Calculated properties

formula & case & theory & remark & ¹⁷O NMR quadrupolar coupling parameter C_Q [MHz] & electric field gradient asymmetry parameter \\
\hline
non-crystalline InGaZnO4 formed by cooling at 270 kelvin per picosecond & O atom (neighbours Ga at 1.82 Å (which has 4 O), Ga at 1.88 Å (4 O), In at 2.28 Å (6 O); 2.59 Å from the defect) at an O vacancy (charge 0; the missing O was bonded to 2 In and 1 Ga; nearest metals In at 1.7 Å, In at 2.1 Å, Ga at 2.4 Å, Ga at 3.1 Å and Ga at 3.4 Å) & HSE06 on r2SCAN geometries & such values missed their lab check; a learned potential made the glass; the structure isn't a minimum in HSE06 & 6.10 & 0.51 \\